DFT results

Formula & Space group & Case & Method & Remark & Formation energy [eV] \\
\hline
GeSi3 & P3m1 & neutral Ge vacancy (site 3 of 4), 48-atom cell, Si-rich & PBEsol & - & 2.7 \\
HfGeO$_4$ (hafnium germanate) & I4$_1$/a & neutral point defect O$_\text{i}$, supercell size: 24 atoms, reference: pure elements & MS2 & doubtful: it includes the strain energy of another functional's geometry & 1.9 \\
Si4CGe3 & Amm2 & neutral H interstitial, 32-atom cell, from the pure elements & LDA & doubtful: it includes the strain energy of another functional's geometry & -1.5 \\
Ge$_2$SiN$_4$ & R3m & neutral point defect V$_\text{N}$ (site 3 of 4), supercell size: 28 atoms, reference: pure elements & MACE-MPA-0 (machine-learned potential) & - & 2.3 \\